Calculated properties

| crystal | symmetry | case | functional | result |
|---|---|---|---|---|
| Zr2PdAl | - | (110)-oriented slab, about 11 Å thick, with Si for the outermost Al | PBEsol | average nearest-neighbor distance ⟨d_NN⟩ 2.825 Å; thickness d from the bottommost to the topmost atom 8.527 Å; distance from a substituted site to the nearest host atom in the film 2.791 Å |
| MgPd2Zn | P4/mmm | (110) surface, 4.2 Å film | r2SCAN | average nearest-neighbor distance ⟨d_NN⟩ 2.638 Å; film thickness measured between the outermost atomic centers 2.342 Å; shortest interatomic distance d_min 2.602 Å |